DFT results

r2SCAN+D3(BJ) predicts that Pb2TiS3Se3 (P3m1, no. 156) has a formation energy of -0.52 eV/atom.

GGA-PBEsol predicts that Zr2TiFe3 (R-3m, no. 166) has a formation energy of -0.30 eV/atom.

AM05 gives LaAg (Cmcm) a formation energy of -0.21 eV/atom.

DFT-LDA predicts that Sc3Ru2Pt (P4/mmm, no. 123) has a formation energy of -0.83 eV/atom.

RPA@r2SCAN predicts that TiAuZnGa (Pmmm) has a formation energy of -0.35 eV/atom.

SevenNet-l3i5 (machine-learned potential) predicts that Ba2SrCaSe4 (P2/m, no. 10) has a formation energy of -2.03 eV/atom.

DFT-LDA gives CaHOBr (P6_3mc, no. 186) a formation energy of -2.32 eV/atom.

rSCAN gives CsRbAuP (Ama2) (remark: doubtful: it includes the strain energy of another functional's geometry) a formation energy of -0.52 eV/atom.

optB88-vdW gives Y3Ge2 (R-3m) a formation energy of -0.56 eV/atom.

MS2 predicts that Tl2FBr (R-3m, no. 166) (remark: doubtful: it includes the strain energy of another functional's geometry) has a formation energy of -1.12 eV/atom.

PET-MAD-S 1.6 (machine-learned potential) gives Ti3CuN2 (P63/mmc) a formation energy of -1.34 eV/atom.

LAK gives Ti4AuZn (P4/mmm, no. 123) a formation energy of -0.25 eV/atom.

r²SCAN predicts that ordered Sr0.5Ca0.5Sb2 (P-1, no. 2) has a formation energy of -0.76 eV/atom.

WC predicts that Al4ZrSiO10 (Amm2, no. 38) (remark: doubtful: it includes the strain energy of another functional's geometry) has a formation energy of -3.01 eV/atom.

r2SCAN+rVV10 gives Zr2TiCu (P4/mmm) (remark: doubtful: it includes the strain energy of another functional's geometry) a formation energy of -0.07 eV/atom.

r²SCAN predicts that Sr2CN2BrI (Cm, no. 8) has a formation energy of -1.59 eV/atom.

MACE-MPA-0 (machine-learned potential) predicts that Pd5Ge (C2/m) has a formation energy of -0.29 eV/atom.

DFT-LDA predicts that YPtSb (F-43m, no. 216) has a formation energy of -1.26 eV/atom.

AM05 predicts that Ta6VCr2Co3 (Immm) (remark: doubtful: it includes the strain energy of another functional's geometry) has a formation energy of -0.07 eV/atom.

GGA-PBEsol predicts that MgGaBi (F-43m, no. 216) has a formation energy of -0.04 eV/atom.

r2SCAN+D3(BJ) predicts that AsP3O4F4 (P1, no. 1) has a formation energy of -1.94 eV/atom.

vdW-DF3-opt2 gives InGa3P2As2 (Pm, no. 6) (remark: doubtful: it includes the strain energy of another functional's geometry) a formation energy of -0.29 eV/atom.

MACE-MPA-0+D3(BJ) (machine-learned potential) predicts that In3Ga3SeS2Te3 (P1) has a formation energy of -0.38 eV/atom.

PET-MAD-S 1.6 (machine-learned potential) predicts that Cs4In4PoTe3 (I4mm, no. 107) has a formation energy of -0.69 eV/atom.